Computed values

r2SCAN meta-GGA gives MgCd7S8 in P3m1 a formation energy of -0.93 eV per atom. optPBE-vdW gives TiAlSe in P4/nmm a formation energy of -0.67 eV per atom. r2SCAN meta-GGA predicts that AgCoB in P4/nmm has a formation energy of 0.14 eV per atom. MS-PBEl predicts that TiNiAs in P6_3/mmc, no. 194 (remark: doubtful: it relaxed to a cell whose proportions differ from the given one's by over 8%) has a formation energy of -0.68 eV per atom. HSE06 hybrid DFT gives yttrium hafnate (Y2Hf2O7) in C2/m, no. 12 a formation energy of -3.71 eV per atom. PET-MAD-S 1.6 (machine-learned potential) gives Ta3Nb5 in P4/mmm a formation energy of 0.00 eV per atom. rVV10 gives Mo4S5Se3 in Pm a formation energy of -0.71 eV per atom. rSCAN gives ScAu3Al2 in P4/mmm (remark: doubtful: it includes the strain energy of another functional's geometry) a formation energy of -0.53 eV per atom. r2SCAN meta-GGA gives RbNa2TeF in P4/mmm a formation energy of -1.77 eV per atom. r²SCAN-L gives CaIn2As2 in R-3m, no. 166 a formation energy of -0.73 eV per atom. BEEF-vdW gives Pt3TeS5 in Cm (remark: doubtful: it relaxed to a cell whose proportions differ from the given one's by over 8%) a formation energy of -0.34 eV per atom. MACE-MPA-0 (machine-learned potential) predicts that B11 TiAu in P4/nmm, no. 129 has a formation energy of -0.43 eV per atom. r2SCAN meta-GGA predicts that LiVS3 in Cm, no. 8 has a formation energy of -0.96 eV per atom. HSE06 hybrid DFT predicts that Mg2RhIn3 in R-3m, no. 166 has a formation energy of -0.24 eV per atom. r²SCAN+rVV10 predicts that Ti2Sn in Cmmm has a formation energy of -0.37 eV per atom. GGA-PBEsol gives CuIn2 in Fm-3m, no. 225 a formation energy of -0.03 eV per atom.